Simulation summary

Within rev-vdW-DF2, TlTaS<sub>2</sub> (P6<sub>3</sub>/mmc) is found to have a magnetic moment per atom of 0.0 μ_B/atom.
CsMnTaS4 (I-4) was studied in DFT (r2SCAN), where its largest site-resolved magnetic moment equals 4.10 Bohr magnetons, its magnetization equals 0.00 T and its E(lowest non-FM order) − E(FM) equals -2.5 meV per magnetic atom.